r²SCAN gives zirconium trialuminide (C2/m, #12) a N(E) within ~0.4 eV of E$_{F}$ of 0.243 states/eV per atom.

r2SCAN+SOC predicts that Au substituting for Li in LiPd2Sn (Fm-3m) (1 in 8) has a N(E) within ~0.4 eV of E$_{F}$ of 0.389 states/eV per atom.

r²SCAN predicts that Pt substituting for Co in NiCo2S4 (I41/amd) (1 in 8) has a N(E) within ~0.4 eV of E$_{F}$ of 0.508 states/eV per atom.

PBEsol gives a $\mathrm{Va_{Ni}}^{×}$ center in Ni$_{2}$AsSb (P$\bar{6}$m2, #187) (32-atom cell) a N(E) within ~0.4 eV of E$_{F}$ of 0.600 states/eV per atom.